## GaB3Sb3As in Pmm2, #25
r²SCAN results
lowest optical phonon frequency at Γ (imaginary shown as negative): 89.73 cm^-1

## SrAgGe3 in I4mm, #107
HISS results
lowest optical phonon frequency at Γ (imaginary shown as negative): 70.54 cm^-1

## ScPt5S in P4/mmm, #123
SevenNet-l3i5 (machine-learned potential) results
lowest optical phonon frequency at Γ (imaginary shown as negative): -100.3 cm^-1

## MgSc2Au in P4/mmm
HSE results
lowest optical phonon frequency at Γ (imaginary shown as negative): 98.74 cm^-1

## ordered In0.125Al0.875As0.625Sb0.375 in R3m, #160
GGA-PBEsol results
lowest optical phonon frequency at Γ (imaginary shown as negative): 27.29 cm^-1

## Ba2SeF2 in I4/mmm
GGA-PBEsol results
lowest optical phonon frequency at Γ (imaginary shown as negative): 74.81 cm^-1
average high-frequency dielectric constant: 4.199
average lattice thermal conductivity at 300 K: 3.531 W m⁻¹ K⁻¹
basal-plane (⊥ c) lattice thermal conductivity at T = 300 K: 4.160 W m⁻¹ K⁻¹
c-axis phonon thermal conductivity κ_ph at T = 300 K: 2.273 W m⁻¹ K⁻¹
isotropic average of the lattice thermal conductivity tensor at 300 K in the absence of isotopic disorder: 3.564 W m⁻¹ K⁻¹

## Cd5Cu in P4/mmm, #123
GGA-PBEsol results
lowest optical phonon frequency at Γ (imaginary shown as negative): 28.31 cm^-1

## delafossite CuFeO2 in R-3m
HISS results
lowest optical phonon frequency at Γ (imaginary shown as negative): 131.7 cm^-1

## Ni5Al in Cmmm, #65
r²SCAN results
lowest optical phonon frequency at Γ (imaginary shown as negative): 190.0 cm^-1

## RbIn4I5 in I4/m, #87, (001) plane strained biaxially by +1.5%
PBE0+SOC results
lowest optical phonon frequency at Γ (imaginary shown as negative): 18.88 cm^-1

## SbRh3 in Pm-3m, -2.4% biaxial strain in the (001) plane
r²SCAN results
lowest optical phonon frequency at Γ (imaginary shown as negative): 111.9 cm^-1

## Cu7Si in Fm-3m, +0.5% uniaxial strain along [110]
PET-OMAD-S (machine-learned potential) results
lowest optical phonon frequency at Γ (imaginary shown as negative): 87.94 cm^-1

## Cu2PbCl6 in R3, #146
rVV10 results
lowest optical phonon frequency at Γ (imaginary shown as negative): 52.34 cm^-1

## Hf2AlSiGe in Imm2, #44
GGA-PBEsol results
lowest optical phonon frequency at Γ (imaginary shown as negative): 76.51 cm^-1

## Ge2Sc2Se5 in R3m, #160
r2SCAN+rVV10 results
lowest optical phonon frequency at Γ (imaginary shown as negative): 26.68 cm^-1

## SrZn2O3 in Immm, #71
MACE-MPA-0+D3(BJ) (machine-learned potential) results
lowest optical phonon frequency at Γ (imaginary shown as negative): 84.64 cm^-1

## MnSn in P213, on the lattice of MnGe
r²SCAN results
lowest optical phonon frequency at Γ (imaginary shown as negative): 126.7 cm^-1

## K3ScCl6 in R-3, #148
HSE12 results
lowest optical phonon frequency at Γ (imaginary shown as negative): 54.46 cm^-1

## Ta2GaC MAX phase in P63/mmc, +2.4% biaxial strain in the (0001) plane, other dimensions held
GGA-PBEsol results
lowest optical phonon frequency at Γ (imaginary shown as negative): 58.95 cm^-1

## ordered Rb0.5Li0.5TaO3 in Pmm2, #25
GGA-PBEsol results
lowest optical phonon frequency at Γ (imaginary shown as negative): 76.29 cm^-1
average high-frequency dielectric constant: 5.061
average lattice thermal conductivity at 300 K: 9.059 W m⁻¹ K⁻¹
isotropic average of the lattice thermal conductivity tensor at 300 K in the absence of isotopic disorder: 9.095 W m⁻¹ K⁻¹
directionally averaged long-wavelength refractive index: 2.250

## SiO2 in C2, #5, (010) plane strained biaxially by -0.8%
HISS results
lowest optical phonon frequency at Γ (imaginary shown as negative): 31.82 cm^-1

## ordered Hg0.75Zn0.25Se in I-42m, #121
GAM results
lowest optical phonon frequency at Γ (imaginary shown as negative): 24.49 cm^-1

## In3Al3P2As4 in P3m1, #156
MACE-MPA-0 (machine-learned potential) results
lowest optical phonon frequency at Γ (imaginary shown as negative): 31.67 cm^-1

## ordered PbSe0.8Te0.2 in C2/m, #12, -0.75% strain applied along the [001] axis
GGA-PBEsol results
lowest optical phonon frequency at Γ (imaginary shown as negative): 37.43 cm^-1

## double perovskite Sr2AlTaO6 in Fm-3m
SevenNet-0+D3(BJ) (machine-learned potential) results
lowest optical phonon frequency at Γ (imaginary shown as negative): -33.99 cm^-1

## In4BiSb3 in P-43m, #215, +2.4% strain applied along the [001] axis
optB88-vdW results
lowest optical phonon frequency at Γ (imaginary shown as negative): 22.19 cm^-1

## ordered Rh2Ga0.5Al0.5Sn in Pmmm, #47, constrained to the Co4GaAlSn2 lattice
MACE-MPA-0 (machine-learned potential) results
lowest optical phonon frequency at Γ (imaginary shown as negative): 86.16 cm^-1

## YPt2Cu3 in Imm2, #44
MACE-MPA-0 (machine-learned potential) results
lowest optical phonon frequency at Γ (imaginary shown as negative): 55.37 cm^-1

## CsRbTe2 in Pmc21, -2% biaxial strain in the (001) plane
r²SCAN results
lowest optical phonon frequency at Γ (imaginary shown as negative): 26.60 cm^-1

## BaZrO3 in I4/mcm, #140, sheared by +1.5% between the [110] and [001] axes
r²SCAN results
lowest optical phonon frequency at Γ (imaginary shown as negative): 29.21 cm^-1
average high-frequency dielectric constant: 4.485
directionally averaged long-wavelength refractive index: 2.118
lab value: unstrained BaZrO3 (Pm-3m): electronic permittivity 4

## CuSc2InN in P4/mmm, #123
GGA-PBEsol results
lowest optical phonon frequency at Γ (imaginary shown as negative): 79.42 cm^-1
phonon-limited basal-plane resistivity at 300 K: 21.61 uOhm cm
phonon resistivity ρ_ph parallel to c at T = 300 K: 22.39 uOhm cm
λ: 0.337
electron mean free path λ (300 K): 6.343 nm

## delta-Pd2Al3 in P-3m1, -1% biaxial strain in the (11-20) plane
EAM (force field) results
lowest optical phonon frequency at Γ (imaginary shown as negative): 72.26 cm^-1